1. GaMnIr<sub>2</sub> (Fm-3m), (100) face, outermost layer half a layer of MnGa, subsurface 2 Ir: DFT (r2SCAN) local moment on the manganese atoms nearest the surface 4.14 μB
2. Bi2InCrO6 (P21/c), (010) surface, ending in O over O and BiO: r²SCAN+U local moment on the chromium atoms nearest the surface 2.33 μB
3. BaMoOF4 (Pbcm), (010) surface, ending in 3 F over Ba: r²SCAN+U local moment on the molybdenum atoms nearest the surface 1.13 μB
4. Al<sub>8</sub>Cr<sub>4</sub>Lu (I4/mmm), (110) face, outermost layer half a layer of Cr, subsurface 2 Al: DFT (r2SCAN) local moment on the chromium atoms nearest the surface 3.39 μB
5. Sn<sub>2</sub>Cr (Fddd), (010) face, outermost layer Sn, subsurface Cr<sub>2</sub>Sn<sub>2</sub>: DFT (r2SCAN) local moment on the chromium atoms nearest the surface 3.62 μB
6. Al<sub>2</sub>FeMn (Pmmm), (110) face, outermost layer Al2FeMn, subsurface Al2FeMn: DFT (r2SCAN) local moment on the manganese atoms nearest the surface 3.72 μB, local moment on the iron atoms nearest the surface 2.47 μB
7. V<sub>3</sub>CuO<sub>8</sub> (P-1), (10-2) face, outermost layer O, subsurface O: DFT (r2SCAN) local moment on the vanadium atoms nearest the surface 0.03 μB, local moment on the copper atoms nearest the surface 0.41 μB
8. MnCo<sub>3</sub>La<sub>4</sub>O<sub>12</sub> (P-1), (1-12) face, outermost layer 4 O, subsurface O: DFT (r2SCAN) local moment on the manganese atoms nearest the surface 2.54 μB
9. BaCuPO<sub>4</sub>F (P2<sub>1</sub>2<sub>1</sub>2<sub>1</sub>), (010) face, outermost layer half a layer of O, subsurface half a layer of O, Cu, O, P, F, BaO, BaO, F, P, O, Cu, 2 O, 2 O and Cu: DFT (r2SCAN) local moment on the copper atoms nearest the surface 0.62 μB
10. rhombohedral iron(III) fluoride (R-3c), (10-14) face, outermost layer F, subsurface FeF: r²SCAN+U local moment on the iron atoms nearest the surface 3.82 μB
11. MnVAs (P4/nmm), (001) face, outermost layer Mn, subsurface As: DFT (r2SCAN) local moment on the manganese atoms nearest the surface 3.93 μB
12. In<sub>2</sub>RhGd (Cmcm), (001) face, outermost layer In, subsurface GdRh: DFT (r2SCAN) local moment on the gadolinium atoms nearest the surface 7.08 μB
13. MoMg<sub>2</sub>B<sub>6</sub> (P6/mmm), (11-21) face, outermost layer 3 B, subsurface Mg<sub>2</sub>Mo: DFT (r2SCAN) local moment on the molybdenum atoms nearest the surface 0.01 μB
14. Na4CoO4 (P-1), (10-1) surface, ending in Na over NaO: r²SCAN+U local moment on the oxygen atoms nearest the surface 0.43 μB, local moment on the cobalt atoms nearest the surface 2.98 μB
15. PtCo (Pmma), (001) face, outermost layer Co, subsurface Pt: DFT (r2SCAN) local moment on the cobalt atoms nearest the surface 2.18 μB, local moment on the platinum atoms nearest the surface 0.40 μB
16. FeBa<sub>3</sub>N<sub>3</sub> (P6<sub>3</sub>/m), (0001) face, outermost layer FeBa3N3, subsurface FeBa3N3: DFT (r2SCAN) local moment on the iron atoms nearest the surface 1.48 μB
17. Cs2CuF6 (I4/mmm), (101) surface, ending in Cs over 3 F: DFT (r2SCAN) local moment on the copper atoms nearest the surface 0.52 μB
18. Fe<sub>3</sub>VZr<sub>2</sub> (R-3m), (10-11) face, outermost layer half a layer of Fe, subsurface Zr: DFT (r2SCAN) local moment on the iron atoms nearest the surface 2.59 μB, local moment on the zirconium atoms nearest the surface 0.60 μB
19. PtIr<sub>2</sub>V<sub>3</sub> (P4/mmm), (001) face, outermost layer half a layer of Pt, subsurface V: DFT (r2SCAN) local moment on the vanadium atoms nearest the surface 1.01 μB
20. L12-ordered IrMn<sub>3</sub>, (110) face, outermost layer half a layer of MnIr, subsurface 2 Mn: DFT (r2SCAN) local moment on the manganese atoms nearest the surface 4.01 μB
21. iron pyroborate (P-1), (10-1) face, outermost layer O, subsurface Fe, B and 2 O: r²SCAN+U local moment on the iron atoms nearest the surface 3.35 μB
22. Y2CoRuO6 (P21/c), (010) surface, ending in half a plane of O over half a plane of O and Y: r²SCAN+U local moment on the cobalt atoms nearest the surface 2.39 μB, local moment on the ruthenium atoms nearest the surface 0.90 μB
23. CrTiP (P-62m), (10-10) face, outermost layer Ti, subsurface P: DFT (r2SCAN) local moment on the chromium atoms nearest the surface 2.65 μB
24. Sc<sub>2</sub>MnO<sub>4</sub> (Fd-3m), (110) face, outermost layer half a layer of O, subsurface half a layer of Sc, half a layer of O and MnScO<sub>2</sub>: r²SCAN+U local moment on the manganese atoms nearest the surface 3.96 μB
25. copper hydrogen phosphate (R-3), (10-11) face, outermost layer Cu, subsurface HO<sub>4</sub>: DFT (r2SCAN) local moment on the copper atoms nearest the surface 0.64 μB
26. VZrGe (I4/mmm), (103) face, outermost layer half a layer of V, subsurface Ge: DFT (r2SCAN) local moment on the vanadium atoms nearest the surface 2.19 μB
27. shandite-type Sn<sub>2</sub>Co<sub>3</sub>S<sub>2</sub>, (0001) face, outermost layer half a layer of Sn, subsurface S: DFT (r2SCAN) local moment on the cobalt atoms nearest the surface 0.40 μB
28. FeMnCuS<sub>4</sub> (P4<sub>1</sub>22), (110) face, outermost layer Cu, subsurface Mn<sub>2</sub>Fe<sub>2</sub>S<sub>8</sub>: DFT (r2SCAN) local moment on the iron atoms nearest the surface 3.09 μB, local moment on the manganese atoms nearest the surface 3.52 μB
29. Ru<sub>3</sub>YbB<sub>2</sub> (P6/mmm), (0001) face, outermost layer half a layer of YbB<sub>2</sub>, subsurface 3 Ru: DFT (r2SCAN) local moment on the ytterbium atoms nearest the surface 0.24 μB
30. RuLuCa<sub>2</sub>O<sub>6</sub> (P2<sub>1</sub>/c), (10-1) face, outermost layer O, subsurface O, O and Ca: DFT (r2SCAN) local moment on the ruthenium atoms nearest the surface 1.38 μB
31. PtFe<sub>2</sub>Ba<sub>3</sub>O<sub>9</sub> (P6<sub>3</sub>mc), (10-10) face, outermost layer half a layer of Ba<sub>2</sub>Fe<sub>2</sub>, subsurface O: DFT (r2SCAN) local moment on the iron atoms nearest the surface 3.23 μB
32. MnBaS<sub>2</sub> (Cmcm), (010) face, outermost layer S, subsurface Ba: r²SCAN+rVV10 local moment on the manganese atoms nearest the surface 3.96 μB